Calculated properties

Q: What does HSE03 give for the (110) surface of HfTiO4 in Pmc21 (10.7 Å film)?
A: The theoretical band-gap energy is 4.43 eV.
Measurements on HfTiO4 (orthorhombic, Pbcn) find an optical gap of 3.42 eV (film, annealed, indirect allowed transition, XPS Hf:Ti 0.38:0.62, optical absorption).

Q: What does HSE06 hybrid DFT give for the (001) face of rutile TiO₂ (14.6 Å thick film)?
A: The theoretical band-gap energy is 3.81 eV.
Measurements on bulk TiO2 (rutile, P42/mnm) find a band gap of 3.0 eV (direct).

Q: What does DFT-LDA give for the (110) face of MnV in Pm3̄m (9.9 Å thick film) (remark: doubtful)?
A: The vacuum work function is 5.01 eV.

Q: What does HSE06@PBE give for the (010) face of ordered Mg₀.₅Zn₀.₅O in Pmc2₁ (11.4 Å thick film)?
A: The valence band maximum below the vacuum level is 7.78 eV.

Q: What does DFT (PBEsol) give for the (111) face of fcc Ag (9.4 Å thick film)?
A: The DOS near EF (about ±0.2 eV) is 0.307 states/eV per atom.

Q: What does r2SCAN+rVV10 give for the (112̄0) face of Al₂CO in P6̄m2 (3.5 Å thick film) (remark: doubtful: it includes the strain energy of another functional's geometry)?
A: The E_surf is 1.44 J m⁻².

Q: What does PBE+D3 give for the point defect Si_As in Al₃InAsPSb₂ in Pmm2 (site fraction 1/4)?
A: The theoretical width of the largest electronic gap close to EF is 0.657 eV and the theoretical energy separation between the highest filled and lowest empty states is 0.000 eV.

Q: What does DFT (PBE) give for the (110) surface of NiFe in P4/mmm (5.1 Å film) (remark: doubtful: it includes the strain energy of another functional's geometry)?
A: The E_surf is 2.49 J m⁻².